Simulation summary

HSE06 gives rhombohedral rubidium calcium zinc fluoride Rb2CaZn3F12 [R-3m, #166] a maximum absolute local magnetic moment on Zn (atomic-sphere integration) of 0.21 μ_B and a maximum absolute local magnetic moment on F (atomic-sphere integration) of 0.14 μ_B. HSE06 predicts that tetragonal potassium copper fluoride K4Cu3F10 [I4/mmm, #139] has a maximum absolute local magnetic moment on Cu (atomic-sphere integration) of 0.87 μ_B. HSE06 gives monoclinic sodium cerium copper telluride Na2CeCu2Te4 [C2/m, #12] a maximum absolute local magnetic moment on Ce (atomic-sphere integration) of 0.92 μ_B. HSE06 predicts that Fe2TiO5 [C2/c] has a maximum absolute local magnetic moment on Fe (atomic-sphere integration) of 3.89 μ_B and a maximum absolute local magnetic moment on O (atomic-sphere integration) of 0.13 μ_B. HSE06 predicts that monoclinic FeP5O15 [P2_1/m, #11] has a maximum absolute local magnetic moment on Fe (atomic-sphere integration) of 4.12 μ_B and a maximum absolute local magnetic moment on O (atomic-sphere integration) of 0.39 μ_B. HSE06 predicts that monoclinic CeAsO3 [P2_1/m, #11] has a maximum absolute local magnetic moment on Ce (atomic-sphere integration) of 0.96 μ_B. HSE06 predicts that orthorhombic yttrium molybdenum oxide Y3MoO7 [C222_1, #20] has a maximum absolute local magnetic moment on Mo (atomic-sphere integration) of 0.52 μ_B. HSE06 predicts that monoclinic aluminum vanadium oxide Al2V2O7 [C2/c, #15] has a maximum absolute local magnetic moment on V (atomic-sphere integration) of 0.74 μ_B.